Calculated properties

monoclinic HfO₂, F–Zr complex (Fᵢ–Zr_Hf), in the q = -1 charge state / DFT (r2SCAN) / mean QTAIM charge q(O) of 2 atoms 3.0 Å from the centre of the defect: -1.29 e / Bader partial charge q on one oxygen atom lying 3.1 Å from the defect center: -1.35 e / Bader partial charge q on one hafnium atom lying 3.2 Å from the defect center: 2.67 e / Bader partial charge q on one oxygen atom lying 3.2 Å from the defect center: -1.34 e / Bader partial charge q on one oxygen atom lying 3.3 Å from the defect center: -1.33 e / Bader partial charge q on one oxygen atom lying 3.4 Å from the defect center: -1.36 e